We ran HSE06 on Zr on Al's site in alpha-Al2O3 (R-3c) (charge 0, spin 1/2, about C1 symmetry, nucleus: O with 3 Al at 1.82 to 1.94 Å and 1 Zr at 2.09 Å, 2.09 Å from the atom with the most spin) and found that its a_iso(¹⁷O) is 0.04 MHz, its b(¹⁷O) in A∥ = a + 2b is -5.30 MHz, its ¹⁷O quadrupole coupling constant is -2.70 MHz, its ηQ is 0.79, its local spin population from Voronoi analysis is 0.062 electrons and its p contribution to the site's PAW-sphere spin magnetisation is 0.013 electrons.

We ran HSE06 on the vacancy-Hf pair (VO–HfSi) in alpha-quartz SiO2 (P3221, No. 154) (charge +1, spin 1/2, about C1 symmetry, nucleus: O with 2 Si at 1.58 to 1.64 Å, 1.58 Å from the atom with the most spin) (remark: this charge is never the stable one) and found that its a_iso(¹⁷O) is -34.9 MHz, its b(¹⁷O) in A∥ = a + 2b is -11.9 MHz, its ¹⁷O quadrupole coupling constant is -5.31 MHz, its ηQ is 0.38, its local spin population from Voronoi analysis is 0.072 electrons and its site-projected net spin of s character (PAW sphere) is 0.004 electrons.

We ran r²SCAN on HSE06 geometries on interstitial O next to interstitial O in monoclinic HfO2 (P21/c) (charge -1, spin 1/2, about C1 symmetry, nucleus: O with 1 O at 1.46 Å and 3 Hf at 2.17 to 2.79 Å, part of the defect, 4.48 Å from the atom with the most spin) (remark: this charge is never the stable one; in a test radical the isotropic part was over 25% off the all-electron value) and found that its a_iso(¹⁷O) is 0.09 MHz and its b(¹⁷O) in A∥ = a + 2b is -0.12 MHz.